PBEsol on HSE06 geometries gives F_{O}–Mg_{In} in bixbyite indium sesquioxide (charge +1, spin 1/2, on the In site with 6 O at a mean 2.18 Å, about C1 symmetry, nucleus: In with 6 O at 2.13 to 2.30 Å, 4.83 Å from the atom with the most spin) a NQCC of ¹¹⁵In of -96.9 MHz and an integrated spin magnetization in the atom's Voronoi volume of 0.002 electrons.